{"formula": "HfO2", "sg": "Pca21", "case": "Si on Hf's site next to Zr on Hf's site, charge -1, spin 1/2, about C1 symmetry, nucleus: O with 1 Si at 1.71 Å and 2 Hf at 2.11 to 2.23 Å, 1.71 Å from the atom with the most spin", "xc": "r²SCAN on HSE06 geometries", "remark": "the electron may be partly the host's own", "¹⁷O C_Q [MHz]": 3.16, "integrated spin magnetization in the atom's Voronoi volume [electrons]": 0.047}
{"formula": "monoclinic ZrO2", "sg": "P2_1/c, monoclinic", "case": "substitutional Nb on the Zr site paired with H at an interstitial site (Nb_Zr–H_i), charge +1, spin 1/2, about C1 symmetry, nucleus: O with 1 Nb at 2.08 Å and 3 Zr at 2.17 to 2.27 Å, 2.08 Å from the atom with the most spin", "xc": "r²SCAN on HSE06 geometries", "¹⁷O C_Q [MHz]": -1.38, "integrated spin magnetization in the atom's Voronoi volume [electrons]": 0.050}
{"formula": "theta-Al2O3", "case": "substitutional Hf on the Al site paired with substitutional Hf on the Al site (Hf_Al–Hf_Al), charge +1, spin 1/2, on the Al site with 6 O at a mean 1.93 Å and the Al site with 6 O at a mean 1.93 Å, about Cs symmetry, nucleus: O with 1 Al at 1.74 Å and 2 Hf at 2.07 Å, 2.07 Å from the atom with the most spin", "xc": "r²SCAN on HSE06 geometries", "¹⁷O C_Q [MHz]": -1.45, "integrated spin magnetization in the atom's Voronoi volume [electrons]": 0.086}
{"formula": "zircon-type HfSiO4", "case": "substitutional Ni on the Hf site (Ni_Hf), charge -2, spin 1, about C2v symmetry, nucleus: O with 1 Si at 1.61 Å, 1 Hf at 2.06 Å and 1 Ni at 2.13 Å, 2.13 Å from the atom with the most spin, mean of 2 alike", "xc": "r²SCAN on HSE06 geometries", "¹⁷O C_Q [MHz]": -2.96, "integrated spin magnetization in the atom's Voronoi volume [electrons]": 0.049}